Within r²SCAN, In2Ga3P2As3 (Imm2) (at 4 GPa) is found to have a computed bandgap of 1.08 eV.

Within HSE06, Hf3ZrSe8 (P-42m, No. 111) is found to have a computed bandgap of 1.15 eV.

Within PBEsol, K2BiSbO6 (R3, No. 146) (-4.5% equibiaxial strain in (10-10)) is found to have a computed bandgap of 1.34 eV.

Within AM05, Mg14SnSb (Amm2, No. 38) (+1.2% equibiaxial strain in (001)) is found to have a computed bandgap of 0.00 eV.